First-principles data

When In incorporated on the Si sublattice ($\mathrm{In_{Si}}$) (9-fold site) in hexagonal LaNi$_{6}$Si$_{4}$ in #187 (1 in 12) is calculated with PBEsol, the DOS within ~0.4 eV of E$_{F}$ is 0.565 states/eV per atom.
When Ag incorporated on the Al sublattice ($\mathrm{Ag_{Al}}$) in zinc-blende AlSb (1 in 27) is calculated with r2SCAN, the cell length a is 6.181 Å, the ⟨d⟩ from the doped site to its 4 NNs is 2.719 Å and the relative change in mean atomic volume is 0.158 %.
We ran HSE06 on Cd incorporated on the Ta sublattice ($\mathrm{Cd_{Ta}}$) in tetragonal TaMoN in #129 (1 in 8) and found that its substitution energy E$_{sub}$ is 3.9 eV.
We ran HSE06 on Pt substituting for Pd in PdAl in P213 (1 in 16) and found that its DOS within ~0.4 eV of E$_{F}$ is 0.228 states/eV per atom.
When the (010) monoclinic Cd$_{2}$ZnSeTe$_{2}$ surface in #8 (8.8 Å film) is calculated with HSE03, the EA is 3.7 eV.
When rhombohedral PtTe in #166 is calculated with LDA, the DOS within ~0.4 eV of E$_{F}$ is 0.463 states/eV per atom.
We ran r²SCAN+D3(BJ) on Sb incorporated on the Se sublattice ($\mathrm{Sb_{Se}}$) (site 3 of 4) in 4H(a)-TaSe$_{2}$ (1 in 24) and found that its substitution energy E$_{sub}$ is 2.3 eV.
When the (11-20) rhombohedral Mn$_{3}$Fe$_{2}$Co$_{2}$ surface in #160 (4.8 Å film) is calculated with r2SCAN, the DOS within ~0.2 eV of E$_{F}$ is 0.814 states/eV per atom, the degree of spin polarisation around E$_{F}$ is -32.57 % and the maximum local spin moment is 3.822 μ_B.
We ran HSE06 on monoclinic Co$_{2}$AlSi in #4 (remark: doubtful: it includes the strain energy of another functional's geometry) and found that its mixing energy relative to CoSi and CoAl in the P213 structure is -160.7 meV per atom.
When Cl incorporated on the O sublattice ($\mathrm{Cl_{O}}$) (6-fold site) in monoclinic Ca$_{4}$O$_{3}$F$_{2}$ in #12 (1 in 9) is calculated with HSE06 (remark: doubtful: two programs disagree under PBEsol), the theoretical widest gap in the density of states around E$_{F}$ is 4.012 eV and the net μ$_{spin}$ per cell is 1 μ_B.
When Pb incorporated on the As sublattice ($\mathrm{Pb_{As}}$) in a sheet of AsP$_{3}$ (1 in 12) is calculated with r²SCAN+rVV10 (remark: doubtful), the EA is 5.3 eV.
When the (110) cubic MgZrPdAg surface in #216 (4.6 Å film) is calculated with EAM (force field), the surface formation energy is 1.2 J/m².